Computed values

- K$_{2}$CdGeSe$_{3}$S in Cm, no. 8: r2SCAN meta-GGA m$_{e}$* 0.52 m_e
- YRhSb in F$\bar{4}$3m, no. 216, point defect Sc$_{Y}$, 1 in 8: rMS-RPBEl DOS within ~0.4 eV of E$_{F}$ 0.868 states/eV per atom
- Fe$_{3}$Al$_{2}$Si(10$\bar{1}$0) surface in P6$_{3}$/mmc, no. 194, 4.1 Å film: r2SCAN+rVV10 work function 4.51 eV
- CoAl$_{6}$Si$_{2}$ in P31m, no. 157, neutral point defect Al$_{Si}$, 27-atom cell: r2SCAN+rVV10 DOS within ~0.4 eV of E$_{F}$ 0.243 states/eV per atom